Simulation summary

compound, space group, system, method, isotropically averaged electron mobility μ_e at 300 K [cm²/(V s)], electron mobility μ_e in the loading direction at T = 300 K [cm²/(V s)], electron mobility μ_e at 300 K averaged over directions normal to the stress axis [cm²/(V s)], orientation-averaged mobility of holes at 300 K [cm²/(V s)], hole mobility along the stress direction at 300 K [cm²/(V s)], average μ_h normal to the stress axis at 300 K [cm²/(V s)]
In₂AlN₃, "P3̄m1, #164", -2.4% strain applied along the [0001] axis, PBEsol on HSE06 bands + spin-orbit coupling, 1314, 1373, 1284, 74.81, 111.3, 56.55